First-principles data

K2GeTeS2 [C2/m] / r2SCAN+SOC / spin splitting of the valence band 0.00 meV / linear-in-k valence-band spin-splitting parameter 0.00 eV Å / conduction-band spin splitting 0.00 meV / conduction-band spin-splitting coefficient α 0.00 eV Å